Calculated properties

Compound, Symmetry, System, Theory, Remark, Result
monoclinic HfO₂, "P2₁/c, #14", erbium substituting for hafnium (ErHf), HSE06, the host's gap may be too narrow; not checked against measurements; 4f levels left out, transition level above valence band (+1/-1) 0.81 eV; transition level below conduction band (+1/-1) 4.91 eV
Se-substitutional I in freestanding ML InSe, -, -, dielectric-dependent range-separated hybrid r2SCAN, such values missed their lab check, transition level above valence band (+1/-1) 2.41 eV; transition level below conduction band (+1/-1) 0.76 eV; transition level relative to the vacuum level (+1/-1) -4.53 eV
zinc-blende CdTe, -, "vacancy–vacancy defect pair (VCd–VTe), lowest-energy configuration for each charge state", DD-r2SCAN, not checked against measurements, transition level above valence band (+2/0) 0.12 eV; pressure coefficient of the transition level's height above the valence band (+2/0) -90 meV/GPa; pressure coefficient of the transition level's depth below the conduction band (+2/0) 174 meV/GPa
3C-SiC, -, "zinc substituting for silicon (ZnSi), total magnetic moment 1 μB for q = -1 and 0 μB for q = -2", DD-r2SCAN, -, transition level above valence band (-1/-2) 1.50 eV; transition level below conduction band (-1/-2) 1.11 eV